We ran r²SCAN on NiSi (Pnma) (MnP-type phase, lattice parameters b < a < c, shear deformation in the (010)[001] system with relaxation of the other stresses) (remark: not checked against measurements; not well converged with the k-mesh, so an early peak may not be real) and found that its γ_eng at τ_peak is 11.2 %.